{"formula": "AgSnO(AsO4)", "sg": "C2/c", "case": "Sn on Ag's site", "xc": "r2SCAN with HSE06 band edges", "remark": "further charges may be stable", "ε(1+/0) − E_v [eV]": 2.25, "E_c − ε(1+/0) [eV]": 0.04}
{"formula": "BaCuAgSb2", "sg": "P4/nmm", "case": "(112) surface, ending in Cu over Sb", "xc": "r2SCAN+rVV10", "mean tensile surface stress (τ_11 + τ_22)/2 [N/m]": 0.4}
{"formula": "cubic Laves phase EuRh₂", "case": "(111) surface, outermost layer a half layer of Rh, subsurface Eu", "xc": "r²SCAN", "surface energy γ [J/m²]": 1.52}
{"formula": "tetrabasic lead sulfate (Pb₅O₄(SO₄))", "case": "fluorine substituting for oxygen, lattice site 4e (0.14, 0.67, 0.21), growth environment where the defect forms most readily", "xc": "r2SCAN with HSE06 band edges", "energy of defect formation with the Fermi level at the gap centre [eV]": -0.16}
{"formula": "germanium-III", "case": "(100) surface, outermost layer Ge, subsurface Ge, Ge and Ge", "xc": "r²SCAN", "surface energy γ [J/m²]": 1.01, "lab value": "Ge (Fd-3m): surface energy 1.06 J/m² ({111} implied)"}
{"formula": "monoclinic ordered ZnSiAs₁.₅P₀.₅", "sg": "C2", "case": "oxygen substituting for arsenic, 2a (0, 0.27, 0)", "xc": "r2SCAN with HSE06 band edges", "ε(1+/1−) − E_v [eV]": 1.18, "E_c − ε(1+/1−) [eV]": 0.61}
{"formula": "wurtzite gallium(III) nitride", "sg": "P6₃mc", "case": "oxygen-scandium pair (O_N–Sc_Ga)", "xc": "HSE06", "pairing energy for E_F at the VBM (positive = bound) [eV]": 0.35, "pairing energy for E_F at midgap (positive = bound) [eV]": 0.35, "pairing energy for E_F at the CBM (positive = bound) [eV]": 0.35, "pairing energy for neutral defects (positive = bound) [eV]": 0.35}
{"formula": "monoclinic KBiP₂S₆", "sg": "P2₁", "case": "(001) surface, outermost layer a half layer of K, subsurface S, from the bulk band edges", "xc": "HSE06", "VBM depth below vacuum [eV]": 5.38}
{"formula": "anatase titania", "sg": "I4₁/amd", "case": "fluorine-nitrogen pair (F_O–N_O)", "xc": "r²SCAN", "remark": "F_O–N_O(+8) may not be converged; F_O–N_O(+6) has rearranged away from the named sites; F_O–N_O(+6) may not be converged", "ε(8+/6+) − E_v [eV]": 0.05}
{"formula": "zinc-blende gallium(III) arsenide", "sg": "F-43m", "case": "vacancy-hydrogen pair (Vac_As–Hᵢ)", "xc": "HSE06", "remark": "v_As–H_i can rearrange into a lower defect", "ε(2+/0) − E_v [eV]": 0.57, "E_c − ε(2+/0) [eV]": 0.78}
{"formula": "orthorhombic Sr₂GaAsSe₅", "sg": "Cmc2₁", "case": "(100) surface, outermost layer Sr₂GaAsSe₅, subsurface Sr₂GaAsSe₅", "xc": "r2SCAN+rVV10", "mean tensile surface stress (τ_11 + τ_22)/2 [N/m]": 0.0}
{"formula": "triclinic C₁₄H₁₄CoN₂O₈", "sg": "P-1", "xc": "r2SCAN+rVV10", "magnetic moment per atom [Bohr magnetons per atom]": 0.00}
{"formula": "tetragonal CaPd₂Si₂", "sg": "I4/mmm", "case": "palladium interstitial migration, path: the easiest that leads in all three directions", "xc": "r2SCAN on a learned potential's paths", "migration energy for three-dimensional diffusion [eV]": 1.49}
{"formula": "orthorhombic Li₃P₇ (trilithium heptaphosphide)", "sg": "P2₁2₁2₁", "case": "selenium substituting for phosphorus, 4a (0.03, 0.93, 0.23)", "xc": "r2SCAN with HSE06 band edges", "number of singly occupied orbitals in the +1 charge state": 0.00, "number of singly occupied orbitals in the 0 charge state": 1, "number of singly occupied orbitals in the -1 charge state": 0.00}
{"formula": "4H-carborundum", "case": "oxygen-silicon pair (O_C–Si_C)", "xc": "HSE06", "metastable ε(2+/1+) − E_v [eV]": 1.73, "metastable E_c − ε(2+/1+) [eV]": 1.41, "metastable ε(1+/0) − E_v [eV]": 1.41, "metastable E_c − ε(1+/0) [eV]": 1.73}
{"formula": "monoclinic As2Se3", "sg": "P21/c", "case": "(021) surface, ending in 2 Se over As, from the bulk band edges", "xc": "r2SCAN+rVV10", "electron affinity χ [eV]": 4.41}